4H-silicon carbide, carbon–carbon complex (Cᵢ–Cᵢ), 4H polytype, charge +1, spin 1/2, about Cs symmetry, nucleus: Si with 4 C at 1.81 to 1.86 Å, 2.68 Å from the atom with the most spin / DD-PBE0 on HSE06 geometries / net spin on the atom (in its Voronoi cell): 0.075 electrons